Computed values

Crystal  Space group  System  Method  Remark  Result
hexagonal BN  -  C dopant on a B site paired with a Si dopant on a B site, at the measured lattice, charge +1, spin 1/2, about C1 symmetry, nucleus: N with 2 B at 1.41 to 1.44 Å and 1 Si at 1.68 Å, 1.68 Å from the atom with the most spin  r2SCAN on HSE06 geometries  -  quadrupolar coupling constant C_Q for nitrogen-14 -1.39 MHz; ∫(ρ↑ − ρ↓) dV over the atom's Voronoi cell 0.065 electrons
wurtzite AlN  P63mc  Mo on Al's site, charge 0, spin 1/2, about Cs symmetry, nucleus: N with 3 Al at 1.87 Å and 1 Mo at 2.22 Å, 2.22 Å from the atom with the most spin  r2SCAN on HSE06 geometries  the ground state is unsure  quadrupolar coupling constant C_Q for nitrogen-14 0.93 MHz; ∫(ρ↑ − ρ↓) dV over the atom's Voronoi cell 0.014 electrons
rutile SnO2  -  N dopant on an O site paired with a N dopant on an O site, charge -1, spin 1/2, about Cs symmetry, nucleus: N with 3 Sn at 2.10 to 2.11 Å, part of the defect and with the most spin  r2SCAN on HSE06 geometries  -  quadrupolar coupling constant C_Q for nitrogen-14 3.75 MHz; ∫(ρ↑ − ρ↓) dV over the atom's Voronoi cell 0.872 electrons
InGaZnO4  P2/m  N on O's site next to a vacancy of In, Ga and Zn ordered in rows, charge +1, spin 1/2, on the In site with 6 O at a mean 2.19 Å and the O site with 1 Ga and 3 In at a mean 2.15 Å, about C1 symmetry, nucleus: N with 2 O at 1.37 to 1.38 Å, part of the defect and with the most spin  r2SCAN on HSE06 geometries  -  quadrupolar coupling constant C_Q for nitrogen-14 5.08 MHz; ∫(ρ↑ − ρ↓) dV over the atom's Voronoi cell 0.696 electrons
beta-Si3N4  -  B dopant on a Si site paired with a Mg dopant on a Si site, charge -2, spin 1/2, about Cs symmetry, nucleus: N with 1 B at 1.60 Å and 2 Si at 1.72 to 1.73 Å, 2.52 Å from the atom with the most spin, mean of 2 alike  r2SCAN on HSE06 geometries  -  quadrupolar coupling constant C_Q for nitrogen-14 -2.44 MHz; ∫(ρ↑ − ρ↓) dV over the atom's Voronoi cell 0.040 electrons
monoclinic HfO2  -  N dopant on an O site paired with an Y dopant on a Hf site, charge -1, spin 1/2, on the O site with 4 Hf at a mean 2.20 Å, about C1 symmetry, nucleus: N with 3 Hf at 2.15 to 2.22 Å and 1 Y at 2.45 Å, part of the defect and with the most spin  r2SCAN on HSE06 geometries  this charge is never the stable one  quadrupolar coupling constant C_Q for nitrogen-14 5.90 MHz; ∫(ρ↑ − ρ↓) dV over the atom's Voronoi cell 0.792 electrons
hexagonal La2O3  P-3m1, #164  N dopant on an O site paired with a Zr dopant on a La site, charge +3, spin 1/2, on the O site with 4 La at a mean 2.39 Å, about C1 symmetry, nucleus: N with 1 O at 1.36 Å, 1 Zr at 2.25 Å and 3 La at 2.57 to 3.26 Å, part of the defect and with the most spin  r2SCAN on HSE06 geometries  -  quadrupolar coupling constant C_Q for nitrogen-14 -6.51 MHz; ∫(ρ↑ − ρ↓) dV over the atom's Voronoi cell 0.662 electrons
wurtzite GaN  -  Cd dopant on a Ga site paired with a Cd dopant on a Ga site, charge -1, spin 1/2, about Cs symmetry, nucleus: N with 3 Ga at 1.90 to 1.92 Å and 1 Cd at 2.17 Å, 3.32 Å from the atom with the most spin  HSE06  the sign means little, as η is near 1  quadrupolar coupling constant C_Q for nitrogen-14 0.34 MHz; EFG asymmetry parameter η 0.99
cubic Y2O3  Ia-3  Hf on Y's site next to N on O's site, charge -1, spin 1/2, on the Y site with 6 O at a mean 2.28 Å, about C1 symmetry, nucleus: N with 1 Hf at 2.03 Å and 3 Y at 2.31 to 2.34 Å, part of the defect, 5.4 Å from the atom with the most spin  DD-PBE0 on HSE06 geometries  the sign means little, as η is near 1  quadrupolar coupling constant C_Q for nitrogen-14 -0.92 MHz
HfZrO4  Pc, #7  Ga dopant on a Hf site paired with a N dopant on an O site, polar orthorhombic phase, Hf and Zr in alternate (001) planes, charge +1, spin 1/2, on the O site with 2 Hf and 1 Zr at a mean 2.11 Å, about C1 symmetry, nucleus: N with 1 O at 1.38 Å, 1 Ga at 1.92 Å and 1 Zr at 2.40 Å, part of the defect and with the most spin  r2SCAN on HSE06 geometries  -  quadrupolar coupling constant C_Q for nitrogen-14 -5.32 MHz; ∫(ρ↑ − ρ↓) dV over the atom's Voronoi cell 0.784 electrons
β-Ga2O3  C2/m  Li on Ga's site next to N on O's site, charge +1, spin 1, on the Ga site with 4 O at a mean 1.84 Å and the O site with 3 Ga at a mean 1.91 Å, about C1 symmetry, nucleus: N with 1 O at 1.27 Å, 1 Ga at 2.20 Å and 1 Li at 2.36 Å, part of the defect and with the most spin  r2SCAN on HSE06 geometries  -  quadrupolar coupling constant C_Q for nitrogen-14 2.27 MHz; ∫(ρ↑ − ρ↓) dV over the atom's Voronoi cell 1.375 electrons
Si2N2O  Cmc21  Al on Si's site next to B on Si's site, charge -1, spin 1/2, about C1 symmetry, nucleus: N with 3 Si at 1.72 to 1.74 Å, 2.85 Å from the atom with the most spin  r2SCAN on HSE06 geometries  -  quadrupolar coupling constant C_Q for nitrogen-14 -2.06 MHz; ∫(ρ↑ − ρ↓) dV over the atom's Voronoi cell 0.033 electrons